Simulation summary

When Mg2Ge2N3Cl3 (space group R3) is calculated with PET-OMAD-S (machine-learned potential), the G_Hill is 32.57 GPa, the E_VRH is 85.83 GPa, the elastic modulus C11 is 214.7 GPa, the elastic modulus C12 is 79.32 GPa, the elastic modulus C13 is 33.14 GPa and the elastic modulus C33 is 82.63 GPa. When Ag5NiSn2 (space group Pmmn) is calculated with PET-OMat-S (machine-learned potential), the G_Hill is 11.98 GPa and the E_VRH is 34.23 GPa. We ran SevenNet-l3i5 (machine-learned potential) on CSi7 (space group Pmm2, no. 25) and found that its G_Hill is 47.08 GPa, its E_VRH is 121.0 GPa, its ν_H is 0.285, its calculated Vickers hardness (empirical relation) is 7.109 GPa, its longitudinal wave speed c_L in a polycrystal is 8.003 km/s and its transverse acoustic velocity v_T in polycrystalline form is 4.387 km/s. We ran MACE-MPA-0 (machine-learned potential) on Ba2ZrPbO6 (space group Fm-3m, no. 225) and found that its G_Hill is 66.71 GPa, its E_VRH is 170.9 GPa, its elastic modulus C11 is 230.0 GPa, its elastic modulus C12 is 79.69 GPa, its elastic modulus C44 is 61.60 GPa and its ν_H is 0.281. When PbSn3S4 (space group R-3m, no. 166) is calculated with MACE-MPA-0 (machine-learned potential), the G_Hill is 21.87 GPa, the E_VRH is 57.88 GPa, the elastic modulus C11 is 83.11 GPa, the elastic modulus C12 is 35.44 GPa, the elastic modulus C13 is 46.03 GPa and the elastic modulus C33 is 69.80 GPa. When Sc2GaAlN4 (space group R3m, no. 160) is calculated with PET-OMat-S (machine-learned potential), the G_Hill is 123.7 GPa, the E_VRH is 308.4 GPa, the elastic modulus C11 is 404.9 GPa, the elastic modulus C12 is 120.1 GPa, the elastic modulus C13 is 82.58 GPa and the elastic modulus C33 is 445.7 GPa. When wurtzite GaP (space group P63mc) is calculated with GFN1-xTB (tight binding), the G_Hill is 37.83 GPa, the E_VRH is 96.00 GPa, the elastic modulus C11 is 124.2 GPa, the elastic modulus C12 is 48.29 GPa, the elastic modulus C13 is 32.81 GPa and the elastic modulus C33 is 146.5 GPa. In experiments on GaP (F-43m), the shear modulus is 56 GPa (polycrystal, 298 K) and the Young's modulus is 142 GPa. We ran PET-OMat-S (machine-learned potential) on CoCuAl2 (space group P4/mmm, no. 123) and found that its G_Hill is 66.29 GPa, its E_VRH is 171.8 GPa, its elastic modulus C11 is 192.7 GPa, its elastic modulus C12 is 115.9 GPa, its elastic modulus C13 is 120.9 GPa and its elastic modulus C33 is 164.0 GPa.